optB88-vdW//rev-vdW-DF2 predicts that the dissociation of Mo(NH)Cl3* into MoCl3* and NH* on Mo/N-terminated β-Mo2N(001) (remark: this method puts whole depositions too far uphill; the program warned about an electronic state) has a ΔE_rxn (species adsorbed separately) of 0.36 eV.